Q: What does r2SCAN+rVV10 shifted to the HSE06 gap give for monoclinic C6H9N3OS (P2_1/c)?
A: The refractive index at 589 nm (at 40° from a) is 1.75, the refractive index at 589 nm (along b) is 1.84 and the refractive index at 589 nm (at 18° from c) is 2.03.

Q: What does r2SCAN shifted to the HSE06 gap give for rhombohedral YSm3Li4Se8 (R-3m)?
A: The refractive index at 589 nm (across c) is 2.73 and the refractive index at 589 nm (along c) is 2.58.